DFT results

Compound  Symmetry  System  Theory  Remark  E_vac − EF [eV]
Hf2NiAsP  #194  (10-10) facet, film 6.5 angstroms in thickness  r²SCAN  -  3.95
SrAu2Al2  -  (100) film, about 9 Å thick (on the ordered crystal's own axes), with Ga for the outermost Al  HSE  -  3.67
YAlC  Cmcm  (110) surface, 6.5 Å film  r²SCAN  -  3.04
BaSr3Zn2  P4mm  (110) surface, 11.1 Å film  vdW-DF  -  1.15
TaNiB  #63  (001) facet, film 4.6 angstroms in thickness  SG4  -  4.45
Co4PdAl5  #123  (101) facet, film 8.3 angstroms in thickness  r2SCAN+rVV10  -  4.23
Zr3NbN4  R-3m  (11-20) surface, 8.0 Å film  HISS  -  2.82
Zr4GaPN2  #187  (11-20) facet, film 6.6 angstroms in thickness  r²SCAN  -  3.05
SrPt4Ga2  #136  (001) facet, film 10.0 angstroms in thickness  r²SCAN  -  4.18
CoTeBr  #59  atomically thin sheet, 1L  MVS  -  6.08
Ga3Al2P4Sb  Imm2  (010) surface, 5.9 Å film  r2SCAN+rVV10  doubtful  4.95
TaSi2C3  #119  (100) facet, film 7.9 angstroms in thickness  MS1  -  4.29
WZnAl2  #119  (100) facet, film 5.5 angstroms in thickness  r²SCAN  -  4.43
Y5CS5  #12  (100) facet, film 11.5 angstroms in thickness  HSE12  -  3.05
SrRh2Sn2  #139  (100) facet, film 6.6 angstroms in thickness  GGA-PBEsol  -  3.84
MgIrZn  -  thin film exposing the (110) face, thickness of about 9 Å, with substitution of the outermost Mg by Al  r²SCAN  -  4.78